Computed values

Crystal	Space group	Theory	Result
SrZrAs₂O₈	P3̄m1, #164	r²SCAN	electrons per atom (filled shells, O 2p) 5.0; band centre from the valence band top (filled shells, O 2p) -2.29 eV
CdBO₃H	P2₁/c, #14	r²SCAN	electrons per atom (filled shells, Cd 4d) 10; band centre from the valence band top (filled shells, Cd 4d) -6.13 eV; electrons per atom (filled shells, H 1s) 0.4; band centre from the valence band top (filled shells, H 1s) -6.96 eV; electrons per atom (filled shells, B 2p) 1.1; band centre from the valence band top (filled shells, B 2p) -4.56 eV
CsTl2FeF6	P21/c	r2SCAN+U	electrons per atom (filled shells, Cs 5p) 5.9; band centre from the valence band top (filled shells, Cs 5p) -6.01 eV; electrons per atom (filled shells, Tl 6s) 1.9; band centre from the valence band top (filled shells, Tl 6s) -2.02 eV; electrons per atom (filled shells, Tl 6p) 0.4; band centre from the valence band top (filled shells, Tl 6p) -2.82 eV
InSbBr₄	C2/c, #15	r2SCAN+rVV10	electrons per atom (filled shells, Br 4p) 5.3; band centre from the valence band top (filled shells, Br 4p) -2.49 eV
MnAg₆GeS₈	F4̄3m, #216	r²SCAN	electrons per atom (filled shells, Ag 4d) 9.7; band centre from the Fermi level (filled shells, Ag 4d) -3.63 eV; electrons per atom (filled shells, Mn 3d) 5.4; band centre from the Fermi level (filled shells, Mn 3d) -3.08 eV; electrons per atom (filled shells, Ge 4s) 1.2; band centre from the Fermi level (filled shells, Ge 4s) -10.55 eV
Pt₉Ca₃B₂As	P3̄m1, #164	r²SCAN	electrons per atom (filled shells, Pt 5d) 9.1; band centre from the Fermi level (filled shells, Pt 5d) -3.40 eV; electrons per atom (filled shells, B 2p) 2.7; band centre from the Fermi level (filled shells, B 2p) -5.28 eV; electrons per atom (filled shells, As 4s) 1.6; band centre from the Fermi level (filled shells, As 4s) -12.72 eV
PaGaF₆	Fm3̄m, #225	r²SCAN	electrons per atom (filled shells, Ga 4s) 1.9; band centre from the valence band top (filled shells, Ga 4s) -1.03 eV; electrons per atom (filled shells, Ga 4p) 0.3; band centre from the valence band top (filled shells, Ga 4p) -4.24 eV; electrons per atom (filled shells, Pa 6d) 1.3; band centre from the valence band top (filled shells, Pa 6d) -4.44 eV
soluble anhydrite (calcium sulfate)	P6₄22, #181	r²SCAN	electrons per atom (filled shells, S 3p) 1.2; band centre from the valence band top (filled shells, S 3p) -6.00 eV; electrons per atom (filled shells, O 2p) 5.0; band centre from the valence band top (filled shells, O 2p) -2.70 eV
orthorhombic erbium pentaphosphate	-	r²SCAN	electrons per atom (filled shells, Er 5d) 1.1; band centre from the valence band top (filled shells, Er 5d) -3.70 eV; electrons per atom (filled shells, P 3p) 1.1; band centre from the valence band top (filled shells, P 3p) -5.91 eV; electrons per atom (filled shells, O 2p) 5.0; band centre from the valence band top (filled shells, O 2p) -3.00 eV
TiMg₂GeN₄	Pmn2₁, #31	r²SCAN	electrons per atom (filled shells, N 2p) 4.5; band centre from the valence band top (filled shells, N 2p) -1.91 eV
Bi₃Zr₁₀Sb₃	P6̄2m, #189	r²SCAN	electrons per atom (filled shells, Zr 4d) 3.2; band centre from the Fermi level (filled shells, Zr 4d) -1.94 eV; electrons per atom (filled shells, Bi 6s) 1.6; band centre from the Fermi level (filled shells, Bi 6s) -12.09 eV; electrons per atom (filled shells, Bi 6p) 3.5; band centre from the Fermi level (filled shells, Bi 6p) -3.78 eV
Sr3Tl2Pb	Cmmm	r²SCAN	electrons per atom (filled shells, Pb 6p) 3.6; band centre from the Fermi level (filled shells, Pb 6p) -1.46 eV